Computed values

crystal  space group  system  functional  result  measured
ThAgSbO  P4/nmm  -  DFT (r2SCAN)  theoretical density 9.65 g/cm3; ΔE vs. competing phases 24 meV/atom; cohesive energy Ec 5.45 eV atom⁻¹  -
Zn3Sb2As4  I4122  -  r²SCAN+rVV10  theoretical density 5.88 g/cm3; ΔE vs. competing phases 101 meV/atom; cohesive energy Ec 2.60 eV atom⁻¹  -
Ni2Mo3Cl14  C2/m  -  r²SCAN+U+rVV10  theoretical density 3.40 g/cm3; ΔE vs. competing phases 14 meV/atom  -
Fe2MnGe  P4/mmm  -  DFT (r2SCAN)  theoretical density 8.09 g/cm3; ΔE vs. competing phases 34 meV/atom; cohesive energy Ec 4.20 eV atom⁻¹; density of states at the Fermi energy 0.40 per eV per atom  -
cubic boracite Mg3B7O13Cl  -  -  DFT (r2SCAN)  theoretical density 2.98 g/cm3; ΔE vs. competing phases 8 meV/atom; cohesive energy Ec 6.33 eV atom⁻¹  Mg3B7O13Cl (boracite, orthorhombic, Pca21): density 2.89 g/cm³
Cs4BiCu6SbF22  Cm  -  r²SCAN+U  theoretical density 4.79 g/cm3; ΔE vs. competing phases 28 meV/atom  -
Co23Ni3  P-43m  -  DFT (r2SCAN)  theoretical density 8.95 g/cm3; ΔE vs. competing phases 77 meV/atom; cohesive energy Ec 4.65 eV atom⁻¹; density of states at the Fermi energy 0.84 per eV per atom  -
TiIrO4  P21/c  -  DFT (r2SCAN)  theoretical density 8.07 g/cm3; ΔE vs. competing phases 13 meV/atom; cohesive energy Ec 5.99 eV atom⁻¹; density of states at the Fermi energy 0.25 per eV per atom  -
ZnInHfN3  P63mc  -  DFT (r2SCAN)  theoretical density 8.42 g/cm3; ΔE vs. competing phases 60 meV/atom; cohesive energy Ec 4.86 eV atom⁻¹  -
Sn3As4  I-42m  no spin  r²SCAN+rVV10  theoretical density 5.65 g/cm3; cohesive energy Ec 3.30 eV atom⁻¹  -
Sr4CuO5  C2/m  -  DFT (r2SCAN)  theoretical density 4.68 g/cm3; ΔE vs. competing phases 165 meV/atom; cohesive energy Ec 4.94 eV atom⁻¹  -
barium sulfate  I-4  -  DFT (r2SCAN)  theoretical density 4.49 g/cm3; ΔE vs. competing phases 84 meV/atom; cohesive energy Ec 5.07 eV atom⁻¹  BaSO4 (Pnma): cohesive energy 2929 kJ/mol (298 K, enthalpy of atomisation at 298.15 K); BaSO4 (rhombic, Pnma): density 4.5 g/cm³
K2C2N8·2H2O  P21/c  -  r²SCAN+rVV10  theoretical density 2.03 g/cm3; ΔE vs. competing phases 174 meV/atom; cohesive energy Ec 4.40 eV atom⁻¹  -
CuThNTe  P4/nmm  -  DFT (r2SCAN)  theoretical density 8.93 g/cm3; cohesive energy Ec 5.54 eV atom⁻¹  -
ScRhB  Pmma  -  DFT (r2SCAN)  theoretical density 6.82 g/cm3; ΔE vs. competing phases 119 meV/atom; cohesive energy Ec 6.05 eV atom⁻¹; density of states at the Fermi energy 0.35 per eV per atom  -
BaTeO2(SO4)  P-421m  -  DFT (r2SCAN)  theoretical density 4.30 g/cm3; ΔE vs. competing phases 104 meV/atom; cohesive energy Ec 4.58 eV atom⁻¹  -
Ni2O3  Fdd2  -  r²SCAN+U  theoretical density 6.18 g/cm3; ΔE vs. competing phases 166 meV/atom; density of states at the Fermi energy 0.12 per eV per atom  Ni2O3 (phase not stated): density 4.83 g/cm³
Th3Os2Ga2  Immm  -  DFT (r2SCAN)  theoretical density 12.60 g/cm3; ΔE vs. competing phases 41 meV/atom; cohesive energy Ec 6.15 eV atom⁻¹; density of states at the Fermi energy 0.57 per eV per atom  -
Fe2BP  P21  no spin  DFT (r2SCAN)  theoretical density 6.91 g/cm3; cohesive energy Ec 4.75 eV atom⁻¹  -
Sn3O5  C2/c  -  r²SCAN+rVV10  theoretical density 6.40 g/cm3; ΔE vs. competing phases 17 meV/atom; cohesive energy Ec 4.89 eV atom⁻¹  -
(H3O)Fe2O(AsF6)4F  Pm  -  r²SCAN+U+rVV10  theoretical density 3.39 g/cm3; ΔE vs. competing phases 28 meV/atom  -
Nb5N2  C2221  -  DFT (r2SCAN)  theoretical density 8.16 g/cm3; ΔE vs. competing phases 42 meV/atom; cohesive energy Ec 6.82 eV atom⁻¹; density of states at the Fermi energy 0.57 per eV per atom  -
Ti2BC  C2/m  -  DFT (r2SCAN)  theoretical density 4.58 g/cm3; ΔE vs. competing phases 30 meV/atom; cohesive energy Ec 6.73 eV atom⁻¹; density of states at the Fermi energy 0.24 per eV per atom  -
NiSO4  Pnma  -  r²SCAN+U  theoretical density 3.89 g/cm3; ΔE vs. competing phases 8 meV/atom  NiSO4 (orthorhombic (I), Cmcm): density 4.01 g/cm³ (X-ray density, X-ray diffraction)
HfV6Rh  P4/mmm  -  DFT (r2SCAN)  theoretical density 8.34 g/cm3; ΔE vs. competing phases 173 meV/atom; cohesive energy Ec 5.05 eV atom⁻¹; density of states at the Fermi energy 0.97 per eV per atom  -
MgNb  P4/nmm  -  DFT (r2SCAN)  theoretical density 4.77 g/cm3; ΔE vs. competing phases 20 meV/atom; cohesive energy Ec 4.05 eV atom⁻¹; density of states at the Fermi energy 0.87 per eV per atom  -
rhenium dinitride  Fd-3m  -  DFT (r2SCAN)  theoretical density 4.81 g/cm3; ΔE vs. competing phases 156 meV/atom; cohesive energy Ec 5.60 eV atom⁻¹; density of states at the Fermi energy 0.38 per eV per atom  -
Al2V3SiO8  Amm2  -  r²SCAN+U  theoretical density 4.39 g/cm3; ΔE vs. competing phases 47 meV/atom  -
Pd6Se  Pnma  -  DFT (r2SCAN)  theoretical density 10.68 g/cm3; ΔE vs. competing phases 81 meV/atom; cohesive energy Ec 3.92 eV atom⁻¹; density of states at the Fermi energy 0.67 per eV per atom  -
SbAsSe4  Cm  -  r²SCAN+rVV10  theoretical density 5.58 g/cm3; ΔE vs. competing phases 43 meV/atom; cohesive energy Ec 2.91 eV atom⁻¹  -
Ba2YO4  I4/mmm  -  DFT (r2SCAN)  theoretical density 5.51 g/cm3; ΔE vs. competing phases 115 meV/atom; cohesive energy Ec 5.69 eV atom⁻¹; density of states at the Fermi energy 0.57 per eV per atom  -
Mg2Pd2H  Cmce  -  DFT-PBEsol  theoretical density 6.61 g/cm3; ΔE vs. competing phases 11 meV/atom; density of states at the Fermi energy 0.27 per eV per atom  -